We ran r²SCAN on In4SeS [Amm2] (+1% biaxial strain in the (001) plane) and found that its density of states within about 0.2 eV of the Fermi energy is 0.208 states/eV per atom, its elastic strain energy is 1.026 meV atom⁻¹ and its avg. in-plane stress (+ = tension) is 0.608 GPa. When HfNi₃ [Pmmn, orthorhombic] (at the lattice parameters of NbNi₃) is calculated with HSE06, the density of states within about 0.2 eV of the Fermi energy is 0.297 states/eV per atom. When PbIr₂S₆ [P3̄1m, trigonal] is calculated with LDA, the density of states within about 0.2 eV of the Fermi energy is 1.020 states/eV per atom. We ran vdW-DF-cx on Y2Ni3SnGe4 [P-4m2] and found that its density of states within about 0.2 eV of the Fermi energy is 0.325 states/eV per atom.